Simulation summary

EuPt4Ag [F-43m, No. 216]
functional: r²SCAN
Eu 5d PDOS per atom integrated over occupied states: 2.0
band center ε_5d − E_F of occupied Eu states: -3.38 eV
Eu 4f PDOS per atom integrated over occupied states: 6.7
band center ε_4f − E_F of occupied Eu states: -0.26 eV
Pt 5d PDOS per atom integrated over occupied states: 8.9
band center ε_5d − E_F of occupied Pt states: -3.19 eV

Ag3FePd3O8 [C2/m]
functional: r²SCAN+U
Ag 4d PDOS per atom integrated over occupied states: 9.7
band center ε_4d − E_F of occupied Ag states: -4.12 eV
Fe 3d PDOS per atom integrated over occupied states: 5.7
band center ε_3d − E_F of occupied Fe states: -7.21 eV
Pd 4d PDOS per atom integrated over occupied states: 8.1
band center ε_4d − E_F of occupied Pd states: -4.41 eV

Sr2Ir3ZnSn4 [P-4m2, No. 115]
functional: r²SCAN
Ir 5d PDOS per atom integrated over occupied states: 8.4
band center ε_5d − E_F of occupied Ir states: -2.37 eV
Zn 3d PDOS per atom integrated over occupied states: 10
band center ε_3d − E_F of occupied Zn states: -7.68 eV
Sn 5s PDOS per atom integrated over occupied states: 1.5
band center ε_5s − E_F of occupied Sn states: -7.88 eV

K2Li2PuSe4 [C2/m, No. 12]
functional: r²SCAN+rVV10
K 3p PDOS per atom integrated over occupied states: 6.0
potassium 3p band centre (filled states only, valence band top at zero): -13.34 eV
Pu 6d PDOS per atom integrated over occupied states: 2.4
Pu 5f PDOS per atom integrated over occupied states: 5.1
plutonium 5f band centre (filled states only, valence band top at zero): -1.26 eV
Se 4p PDOS per atom integrated over occupied states: 4.9

Y2In2Al [C2/m]
functional: r²SCAN
Al 3p PDOS per atom integrated over occupied states: 2.2
band center ε_3p − E_F of occupied Al states: -2.86 eV

Au2In2Sn [Cmcm]
functional: r²SCAN
Sn 5s PDOS per atom integrated over occupied states: 1.6
band center ε_5s − E_F of occupied Sn states: -6.90 eV
Sn 5p PDOS per atom integrated over occupied states: 2.5
band center ε_5p − E_F of occupied Sn states: -3.23 eV

LaAg2Zn10 [Fmmm, No. 69]
functional: r²SCAN
La 5d PDOS per atom integrated over occupied states: 3.3
band center ε_5d − E_F of occupied La states: -1.91 eV
La 4f PDOS per atom integrated over occupied states: 0.1
band center ε_4f − E_F of occupied La states: -1.85 eV
Ag 4d PDOS per atom integrated over occupied states: 9.8
band center ε_4d − E_F of occupied Ag states: -5.33 eV

K3Al2As3 [P21/m, No. 11]
functional: r²SCAN+rVV10
K 3p PDOS per atom integrated over occupied states: 6.0
potassium 3p band centre (filled states only, valence band top at zero): -14.50 eV
Al 3p PDOS per atom integrated over occupied states: 1.8
As 4s PDOS per atom integrated over occupied states: 1.6
arsenic 4s band centre (filled states only, valence band top at zero): -9.79 eV
As 4p PDOS per atom integrated over occupied states: 4.2